DFT results

isolated W adatom on Cu(100) with 25% Ir in the top layer | DFT (PBEsol) (remark: not checked against measurements; the adatom is metastable, as it's lower once it enters or rearranges the surface; it may sink or react before it hops; the adatom is partly embedded, or the surface buckles under it; the added element's arrangement is assumed) | Ed (hopping, easiest direction) 0.502 eV | surface exchange barrier 0.143 eV
Ti/Rh(110) (single adatom) | RPBE (remark: the same calculation in r2SCAN+rVV10 missed its lab check on barriers; the adatom is metastable, as it's lower once it enters or rearranges the surface) | Ed (hopping, easiest direction) 0.067 eV | activation energy for adatom hopping in the second easiest direction 1.105 eV | surface exchange barrier 0.230 eV